First-principles data

formula  functional  calculated least direct gap [eV]  experiment
sapphire (aluminium oxide)  HSE06 hybrid DFT  8.14  band gap = 8.8 eV (α (sapphire))